Calculated properties

r²SCAN predicts that Sc7Sn3N2 (Cmmm) has a ⟨V_Bader⟩(Sc) of 11.9 Å3, a ⟨V_Bader⟩(Sn) of 37.0 Å3 and a ⟨V_Bader⟩(N) of 14.4 Å3.
r²SCAN gives Sc4Pt3Ag (R-3m, no. 166) a ⟨V_Bader⟩(Sc) of 10.5 Å3, a ⟨V_Bader⟩(Pt) of 27.1 Å3 and a ⟨V_Bader⟩(Ag) of 22.2 Å3.